| Crystal | Space group | System | Method | Average volume per atom [Å³/atom] |
|---|---|---|---|---|
| TaTiNb2Re4 | P2/m | 1 + 1 superlattice | MACE-MPA-0 (machine-learned potential) | 16 |